Q: What does r2SCAN+rVV10 give for Tl2PtTiSe4 (thallium platinum titanium selenide) (space group I4/mcm)?
A: The formation energy is -0.74 eV atom⁻¹.

Task: estimate the DFT-r2SCAN result for YbHgSn (space group P-62m).
Answer: formation energy -0.53 eV atom⁻¹

Task: estimate the DFT-r2SCAN result for Hf2Zr3Si5 (hafnium zirconium silicide) (space group Cmcm).
Answer: formation energy -0.93 eV atom⁻¹

Q: What does r2SCAN+rVV10 give for NNa2NbO2 (space group Cmc2_1)?
A: The formation energy is -1.96 eV atom⁻¹.

Task: estimate the DFT-r2SCAN result for AsKO4Zn (space group Cc).
Answer: formation energy -1.74 eV atom⁻¹

Task: estimate the r2SCAN+D4 result for Br2CdSb (space group P-3m1).
Answer: formation energy -0.77 eV atom⁻¹

Task: estimate the DFT-HSE06 result for Ac(HF2)3 (space group Pm-3).
Answer: formation energy -2.77 eV atom⁻¹

Task: estimate the DFT-r2SCAN result for SrCa3Bi4 (space group Pm-3m).
Answer: formation energy -0.67 eV atom⁻¹

Task: estimate the r2SCAN+rVV10 result for Ag3SCl (space group R3).
Answer: formation energy -0.31 eV atom⁻¹

Task: estimate the DFT-r2SCAN result for Ag2PbSiS4 (space group Ama2).
Answer: formation energy -0.54 eV atom⁻¹

Q: What does r2SCAN+rVV10 give for NaInBr2 (space group Cmcm)?
A: The formation energy is -1.24 eV atom⁻¹.

Task: estimate the r2SCAN+rVV10 result for Tl3LaCu2S4 (thallium lanthanum copper sulfide) (space group C2/m).
Answer: formation energy -0.86 eV atom⁻¹